Simulation summary

crystal; space group; functional; result
Sr2Zn3F10; No. 12; r²SCAN; "electron occupation of the 3d subshell per zinc atom 10; band center ε_3d − E_VBM of occupied Zn states -3.06 eV; electron occupation of the 2p subshell per fluorine atom 5.8; band center ε_2p − E_VBM of occupied F states -2.73 eV"
Sn2P; No. 63; r²SCAN; "electron occupation of the 5s subshell per tin atom 1.6; mean energy of the filled tin 5s states measured from the Fermi level -6.84 eV; electron occupation of the 5p subshell per tin atom 2.2; mean energy of the filled tin 5p states measured from the Fermi level -3.93 eV; electron occupation of the 3p subshell per phosphorus atom 3.7; mean energy of the filled phosphorus 3p states measured from the Fermi level -3.60 eV"